{"compound": "V2ZrSnH2", "space_group": "Pmm2", "method": "PET-OMat-S (machine-learned potential)", "remark": "doubtful; without LO-TO splitting", "highest phonon wavenumber at q = 0 (without LO–TO splitting) [cm^-1]": 1034}
{"compound": "Sn3SSeTe", "space_group": "P3m1, No. 156", "method": "SevenNet-l3i5 (machine-learned potential)", "remark": "without LO-TO splitting", "highest phonon wavenumber at q = 0 (without LO–TO splitting) [cm^-1]": 189}